Simulation summary

[HSE06] silicon monovacancy near the interface of Al₂O₃ with the (001) face of silicon, 8.6 Å into the Si from interface 2, the lower (001) face of Si against Al2O3, at a site bonded to 4 Si (remark: one site in one model; this method missed its lab check): a_iso (29Si, atom with the most spin, q = +1) = -274.4 MHz
[TASK] H_i near the a-Al₂O₃/bixbyite In₂O₃(001) interface, 0.4 Å into the amorphous Al2O3 from interface 2, bonded to 1 O at charge +1, bonded to 1 In at charge -1 (remark: one site in one model; one charge is only metastable; the same calculation in HSE06 missed its lab check): ε(+1/-1) above E_V of bixbyite In₂O₃ = 3.68 eV